First-principles data

At the r2SCAN on HSE06 geometries level, a C–Au defect pair (C_Si–Au_Si) in silicon (Si) (charge -1, spin 1, about C3v symmetry, nucleus: Si with 4 Si at 2.35 to 2.38 Å, 5.51 Å from the atom with the most spin, mean of 3 alike) (remark: the isotropic part lacks core polarization) shows an isotropic hyperfine interaction with the ²⁹Si nucleus of -5.49 MHz and an anisotropic HF interaction constant b for ²⁹Si (defined by A∥ = a + 2b) of -0.52 MHz.

According to transition-state theory on r2SCAN+rVV10, the reaction [C8H17S]* + Ru(tmm)(CO)3 → [C8H17S]Ru(tmm)(CO)2* + CO (Ru(tmm)(CO)3 = tricarbonyl(trimethylenemethane)ruthenium) at a full inhibitor layer of 1-octanethiol (bound by OctSH → C8H17S* + ½ H2; 6.1 per nm²) on clean Cu(111) surface (lateral cell area 1.48 nm², under 10 Pa of gas) (remark: not checked against measurements; from a constrained structure, not a true saddle; the final products' energy is unknown; with estimated vibrations) has a common logarithm of the net per-site reaction rate in s⁻¹ at 150 °C, competition from other reactions ignored of -108.6, a common logarithm of the net per-site reaction rate in s⁻¹ at 250 °C, competition from other reactions ignored of -88.0 and a common logarithm of the net per-site reaction rate in s⁻¹ at 350 °C, competition from other reactions ignored of -73.9.

At the B2GP-PLYP-D3(BJ)//ωB97X-D3(BJ) level, gaseous MeCp (name: methylcyclopentadienyl radical) (remark: a ground state's spin is unsure) shows an adiabatic IE of 7.88 eV.

At the DFT-r2SCAN level, W migration by the vacancy mechanism in TaN (space group P-6m2) (on Ta's site, paired with a vacancy of Ta) (remark: not checked against measurements) shows an E_b(solute–vacancy), with E_b > 0 for attraction of 0.30 eV.